* C$_{4}$H$_{10}$ (space group P2$_{1}$/c), at 4 GPa: HISS calculated smallest direct gap 9.944 eV
* ZnWO4 (space group I41/a): HSE06 calculated band gap 3.6 eV
* ZrLu$_{2}$CaO$_{6}$ (space group R3): HSE06 cell volume per atom 14 A^3/atom
* InGeP (space group Cm): PET-OMat-S (machine-learned potential) cell volume per atom 22 A^3/atom